First-principles data

formula  symmetry  system  theory  remark  result
Ti2SrCaO6  Amm2  -2% biaxial strain parallel to (001)  GGA-PBEsol  -  direction-averaged hole mass mh (harmonic mean) 1.248 m_0; strain-induced change in total energy 10.81 meV/atom; mean biaxial stress (tension positive) -7.615 GPa
TiSi6C7  R3m  +0.75% uniaxial strain along [0001]  GFN1-xTB (tight binding)  -  direction-averaged hole mass mh (harmonic mean) 1.256 m_0; strain-induced change in total energy 0.671 meV/atom; uniaxial stress (+ tensile, − compressive) 2.532 GPa
ZnCd2Se3  I-4m2  +1% biaxial strain parallel to (001)  GGA-PBE  -  direction-averaged hole mass mh (harmonic mean) 0.170 m_0; strain-induced change in total energy 0.704 meV/atom; mean biaxial stress (tension positive) 0.487 GPa
high quartz (SiO2)  -  uniaxial [0001] strain of +1%  TPSS  doubtful  direction-averaged hole mass mh (harmonic mean) 2.613 m_0
Cd3Sn3SSe5  P3m1  -  PBE+D3  -  direction-averaged hole mass mh (harmonic mean) 0.836 m_0
SnZnPAs  I2_12_12_1  -  GGA-PBEsol  -  direction-averaged hole mass mh (harmonic mean) 0.065 m_0; Voigt–Reuss–Hill shear modulus 36.36 GPa; Hill-averaged Young's modulus 92.35 GPa; ν (Hill average) 0.270; aggregate compressional wave velocity VP 4.755 km s⁻¹
PbSi7C8  P3m1  -  GFN1-xTB (tight binding)  -  direction-averaged hole mass mh (harmonic mean) 1.560 m_0
Sc2GeSiO7  Cm  -  vdW-DF-cx  doubtful  direction-averaged hole mass mh (harmonic mean) 2.801 m_0
PbSi5C6  P31m  -  GGA-PBEsol  -  direction-averaged hole mass mh (harmonic mean) 0.673 m_0
chalcopyrite AlAgSe2  I-42d  -  GGA-PBE  -  direction-averaged hole mass mh (harmonic mean) 0.371 m_0
YbNaTe2  R-3m  -  GGA-PBEsol  4f levels left out  direction-averaged hole mass mh (harmonic mean) 0.287 m_0
ordered Ga0.25Al0.75N  Pm  -  TASK  -  direction-averaged hole mass mh (harmonic mean) 0.701 m_0